the reaction C2* → 2 C* on Ni/Si-terminated NiSi(111) by harmonic transition-state theory on r2SCAN+rVV10//rev-vdW-DF2 (remark: the same calculation in rev-vdW-DF2 missed its lab check on barriers; the surface itself rearranges) → base-10 logarithm of the per-site reverse rate constant in s⁻¹ at 300 °C and unit coverages -4.7
conversion of [ZrF4(H2O)4] to [ZrF5(H2O)]⁻ in water by uptake of one F⁻ ion and loss of 3 H2O by ωB97M-V/SMD//B3LYP-D4 with 12 explicit outer waters plus a DLPNO-CCSD(T) correction found without them (remark: the same calculation in ωB97M-V/SMD missed its lab check; the method's mean absolute error on like measurements is 2.3 log units) → log₁₀ K_bind (25 °C) 5.6
an O vacancy near the interface of amorphous SiO2 on amorphous InGaZnO4 (model 2), 4.4 Å into the amorphous SiO2 from interface 1, at a site bonded to 2 Si by DFT-HSE06 (remark: one site in one model; a metastable level; this method missed its lab check; includes rebonding) → ΔQ between the relaxed geometries of charge states +1 and 0 9.4 amu^½ Å
gas-phase reaction Mo(O)HBr2 → MoOBr + HBr by PBE0-D3(BJ) → imaginary frequency of the transition state (absolute value) 856 1/cm, r‡(Mo···H), breaking 2.687 Å, r‡(Mo···Br), breaking 2.526 Å, transition-state Br-H bond length (bond being formed) 1.476 Å
substrate-free ultrathin film of anatase-type TiO2 (parent space group I41/amd, (112) orientation, 6 cation layers), adsorbate density 2 H2O/29 Å² on each face by HSE06 on r2SCAN+rVV10 geometries (remark: not checked against measurements; these methods wrongly put other TiO2 phases below rutile) → excess energy over bulk rutile (space group P42/mnm) and isolated H2O at 0 K -155.4 meV per cation, energy of the parent bulk crystal relative to bulk rutile (P42/mnm) -91.7 meV per cation
amorphous multicomponent oxide with In, Ga and Zn cations in a mole ratio of 3:1:1, Ga atom (bonded to 5 O; 3.62 Å from the defect) at an O vacancy (charge +2; the missing O was bonded to 3 In; nearest metals In at 2.6 Å, In at 2.6 Å, In at 2.7 Å, In at 3.1 Å and In at 3.5 Å) by DFT-r2SCAN (remark: such values missed their lab check; a learned potential made the glass) → ⁷¹Ga quadrupolar coupling constant C_Q -5.9 MHz, quadrupolar asymmetry parameter η_Q 0.87
Ge dangling bond (backed by two Si and one Ge) with added H near the interface of SiO2 on relaxed Si0.5Ge0.5(001), 1.4 Å from interface 1 on the Si0.5Ge0.5 side by DFT-HSE06 (remark: one site in one model) → total spin magnetization in charge state 0 0.00 μB
Cu2O(100) with 5.6 bridging OH per nm² (a model of copper's native oxide) versus amorphous SiO2 with 4.1 OH per nm², initial uptake of MoCl5 after the inhibitor aniline (100 Pa; a layer with a one-molecule gap in each cell wherever it stays), precursor at 10 Pa by transition-state theory on optB88-vdW//r2SCAN+rVV10 (no better than guessing on published processes) (remark: r2SCAN+rVV10 missed its lab check on sticking probabilities; first steps on ideal surfaces, not a film's selectivity; one patch of a glass that a learned potential made; the slab has a lower form; this approach missed its lab check on selectivity; uptake on SiO2 may be too low; uptake on oxidised Cu is rough) → log₁₀ of the uptake-rate ratio of oxidized Cu to SiO2 at 250 °C -0.3, log₁₀ of the uptake-rate ratio of oxidized Cu to SiO2 at 550 °C -0.7
As3≡Ga• dangling bond near the Al2O3/In0.5Ga0.5As(110) interface, 0.8 Å into In0.5Ga0.5As from interface 2, the lower-side (110) In0.5Ga0.5As–Al2O3 interface by TASK (remark: one site in one model; shallow levels aren't counted) → stable charge from the valence band maximum to the conduction band minimum of In0.5Ga0.5As 1 e
monoclinic gallium oxide, Cu on the Ga site (CuGa), Ga site with 6 O ligands, mean bond length 2.00 Å, net spin moment 2 μB when the charge is 0 and 1 μB when it is -1 by DD-r2SCAN + one-dimensional multiphonon theory with HSE06 coupling (remark: from an extrapolated curve; depends on where the coupling is taken; such values missed their lab check badly, and real capture can be far faster) → direct multiphonon electron capture cross-section at room temperature, charge state 0 2e-22 cm²
conversion of acac* and O* into CH3C(O)CHC(CH2)O* and OH* over Ru(10-11), acac: acetylacetonate by RPBE//rev-vdW-DF2 (remark: not checked against measurements) → reaction energy E_rxn, non-interacting separate adsorbates 0.08 eV
surface step AlI* + H* → Al* + HI* on the Al/Co-terminated CoAl(110) surface by RPBE//rev-vdW-DF2 (remark: this method puts whole depositions too far uphill) → reaction energy E_rxn, non-interacting separate adsorbates 2.39 eV